Simulation summary

vapor-phase Mo(CO)(PH<sub>3</sub>) splitting into neutral Mo(CO) and PH<sub>3</sub> fragments / CCSD(T)//ωB97X-D3(BJ) (remark: not checked against measurements; some of this molecule's thresholds have a large triples correction; a ground state's spin is unsure; the neutral has a lower form) / bond dissociation energy at 0 K 1.17 eV